Calculated properties

Sr2PtO4 (space group #65) | PBE0-1/3 | theoretical smallest direct gap 4.527 eV